Nb5Se2 in I4/mmm, sheet, 1 layer | r2SCAN+D3(BJ) | workfunction 4.09 eV
MgPt5Pd2 in I4/mmm, (100) surface, 3.9 Å film | DFT (PBEsol) | workfunction 5.14 eV
DyHg in Pm-3m, (110) surface, 5.2 Å film | DFT (PBEsol) | workfunction 3.30 eV
Ta2VC2(11-20) in R-3m, 9.2 Å thick film | DFT (r2SCAN) | workfunction 3.54 eV
Fr2NbBr6(110) in Fm-3m, 15.2 Å thick film | r2SCAN+SOC | workfunction 4.29 eV
YNb2B6, (10-10)-cut slab, approximately 14 Å in thickness, {11-20}-oriented with respect to the parent hexagonal axes | DFT (r2SCAN) | workfunction 5.02 eV
Ir3Co(100) in Imm2, 8.1 Å thick film | BEEF-vdW | workfunction 5.08 eV
Pt6Ni2Al, (001)-cut slab, approximately 8 Å thick, indexed in the ordered unit cell, with Ir on the outermost Pt sites | DFT (LDA) (remark: doubtful) | workfunction 5.52 eV
ScGe, (001) film, about 10 Å thick, with Zr for the outermost Sc | DFT (LDA) | workfunction 3.78 eV
SrRhAs(001) in P213, 13.0 Å thick film | optB88-vdW | workfunction 3.53 eV
Ca5ZnPb3 in P63/mcm, (10-10) surface, 8.1 Å film | DFT (r2SCAN) | workfunction 4.01 eV
Co7Ga3(110) in C2/m, 7.6 Å thick film | optPBE-vdW | workfunction 4.76 eV